- C10H8Br4N2Pt (space group Pc, No. 7): r2SCAN+rVV10 Bader partial charge averaged over N sites -1.25 e, Bader partial charge averaged over H sites 0.13 e, Bader partial charge averaged over Pt sites 0.91 e, Bader partial charge averaged over C sites 0.20 e, Bader partial charge averaged over Br sites -0.36 e
- intermetallic Y5AgAu4 (space group P4/mmm, No. 123): r²SCAN N(EF) with SOC 0.48 per eV per atom